DFT results

r²SCAN+rVV10 predicts that the reaction H* + H* → H2(g) (recombinative desorption) at two top atoms that face each other across a trough (Ga-H and Sb-H) on otherwise bare GaSb(110) (surface cell area 1.58 nm²) has a Bader partial charge of the reacting gallium atom at the transition state of 0.48 e and a Bader partial charge of the reacting antimony atom at the transition state of -0.18 e.

r²SCAN+rVV10 gives the etch step (*P)2(*PF)GaF → the surface without it + GaF(g) (GaF leaving; once the site has reacted with 1 F2) on clean GaP(110) surface (surface unit cell of 1.25 nm²) (remark: a structure isn't fully relaxed; it's only for a move to another site; its electronic state is in doubt; the saddle may be that of another motion) an atomic charge of the reacting Ga atom at the transition state from Bader analysis of 0.99 e.